Calculated properties

* InSeS [Cm, #8]: r2SCAN+D3(BJ) compression modulus 35 GPa
* CsKZn2SbP [C2/m]: PET-MAD-S 1.6 (machine-learned potential) compression modulus 32 GPa
* ordered In0.75Al0.125Ga0.125Sb [Amm2, #38]: SevenNet-l3i5+D3(BJ) (machine-learned potential) compression modulus 44 GPa
* Ca3Mg4Sc [P4/mmm]: PET-OMAD-S (machine-learned potential) compression modulus 30 GPa
* TiNbPdZn [P4mm, #99]: PET-OMAD-S (machine-learned potential) compression modulus 151 GPa
* cesium manganese tribromide (CsMnBr3) [P6_3/mmc, #194]: HISS (remark: not the ground state) compression modulus 13 GPa
* BaIrPtGa2 [P4/nmm, #129]: GGA-PBEsol compression modulus 104 GPa
* ordered In0.4Al0.6As [Cm, #8]: GGA-PBEsol compression modulus 65 GPa
* ordered ZnS0.2Se0.6Te0.2 [R3m, #160]: GGA-PBEsol compression modulus 63 GPa
* CdSn3Te4 [Pm-3m, #221]: r2SCAN meta-GGA compression modulus 47 GPa
* Y3PdAl5 [P-62m, #189]: MACE-MPA-0 (machine-learned potential) compression modulus 83 GPa
* ordered Ga0.6Al0.4As0.8Sb0.2 [Cm, #8]: PET-OMAD-S (machine-learned potential) compression modulus 61 GPa
* In2SnSe3 [P2_1/m, #11]: PET-OMat-S (machine-learned potential) compression modulus 11 GPa
* ordered RuGe0.125Si0.875 [P4/mmm, #123]: SevenNet-l3i5 (machine-learned potential) compression modulus 268 GPa
* MgPbSSe [P2/m, #10]: r2SCAN meta-GGA compression modulus 63 GPa
* In3P2As [Pmn2_1, #31]: MACE-MPA-0 (machine-learned potential) compression modulus 63 GPa
* SrAc2S2H4 [I4/mmm, #139]: PET-MAD-S 1.6+D3(BJ) (machine-learned potential) compression modulus 60 GPa
* La2AgSi3 [P-6m2]: MACE-MPA-0 (machine-learned potential) compression modulus 75 GPa
* Hf3Pb [Pm-3m, #221]: GGA-PBEsol compression modulus 113 GPa
* Cs4BeAs2 [R-3m, #166]: HSE06 hybrid DFT compression modulus 13 GPa
* Si2S3O [C2, #5]: GGA-PBEsol compression modulus 29 GPa
* Ca2ZrPbO6 [R3, #146]: GGA-PBEsol compression modulus 136 GPa
* Fe6Co2N [I4/mmm, #139]: GGA-PBEsol compression modulus 199 GPa
* NaPdTl2F6 [I4/mmm, #139]: PET-MAD-S 1.6 (machine-learned potential) compression modulus 48 GPa
* Hf2Pt2AlSb [I-42d, #122]: GGA-PBEsol compression modulus 154 GPa
* Sn3Ge4 [C2/m, #12]: MACE-MPA-0 (machine-learned potential) compression modulus 48 GPa
* Cd3ZnSe4 [I-42m]: Stillinger-Weber (force field) compression modulus 57 GPa
* In6NSb2PAs2 [Cm, #8]: PET-MAD-S 1.6 (machine-learned potential) compression modulus 57 GPa
* Zr4Cu3AuAlGa3 [R3m, #160]: GGA-PBEsol compression modulus 124 GPa
* Fe2NiGa [P4/mmm, #123]: GGA-PBEsol compression modulus 190 GPa
* Mg5Zr2Ta2 [Immm, #71]: GGA-PBEsol compression modulus 67 GPa
* Mg5Pd4Sn [P4/mmm]: SevenNet-l3i5 (machine-learned potential) compression modulus 82 GPa